Zr2TiPd2Si3 (Cmc21) by r²SCAN+rVV10 → ΔEf -0.94 eV per atom
ordered PbZn2S0.5Se2.5 (Cm) by GGA-PBEsol → ΔEf -0.53 eV per atom
Ti7Mn2 (C2/m), +0.8% biaxial strain in the (001) plane by r²SCAN → unit-cell edge length a 10.16 Å, lattice parameter b 3.065 Å, c 9.546 Å, density ρ 5.263 g/cm^3, average nearest-neighbor distance 2.536 Å, shortest Ti–X distance (X in the first shell) 2.488 Å
Cs2NaSbO4 (I-4) by GGA-PBEsol → elastic stiffness coefficient c33 28.96 GPa, elastic stiffness coefficient c44 3.95 GPa, VRH Poisson's ratio 0.398, polycrystalline longitudinal sound velocity 2.974 km/s, polycrystalline transverse sound velocity 1.222 km/s, Debye characteristic temperature from elastic data 148.3 K
ordered Hf0.75Ti0.25RhSi (P-1) by PET-OMAD-S (machine-learned potential) → mean atomic volume 15.1 Å3/atom
CsSrCO3F (P-6m2), -2% biaxial strain parallel to (11-20) by HSE06 → mean atomic volume 17.4 Å3/atom
ordered In0.75Ga0.25Sb (P4/mmm) by GGA-PBEsol → ΔEf 0.03 eV per atom
YCo (Cmcm), -2% uniaxial deformation along [100] by mBEEF → D(E) averaged from about 0.2 eV below to about 0.2 eV above EF 0.887 states/eV per atom, Fermi velocity averaged over the Fermi surface 1.952 10⁵ m/s, strain-induced change in total energy 1.299 meV atom⁻¹, uniaxial normal stress (compression negative) -1.106 GPa